Computed values

According to GGA-PBEsol, SrLa (P-3m1) has an elastic constant C33 of 41.95 GPa, an elastic constant C44 of 7.00 GPa, a Drude plasma energy (mean over directions) of 2.376 eV, a Drude plasma energy (in the basal plane) of 2.353 eV, a Drude plasma energy (along c) of 2.419 eV and a resistivity times mean free path, ρλ (mean over directions) of 27.28 10⁻¹⁶ Ω m².